Compound	Symmetry	System	Method	Result
NaFeO6Br	P312, #149	lattice fixed to that of NaFeO6I	evGW0@r²SCAN	computed VBM–CBM gap 1.85 eV
MgHgS2	R-3m, #166	+0.5% equibiaxial strain in (0001)	GGA-PBEsol	computed minimum direct band gap 2.096 eV